We ran MACE-MPA-0+D3(BJ) (machine-learned potential) on Li2TaNbO6 (R3) and found that its energy of mixing ΔE_mix (reference states: LiTaO₃ and LiNbO₃, both in space group R3c) is -6.310 meV atom⁻¹.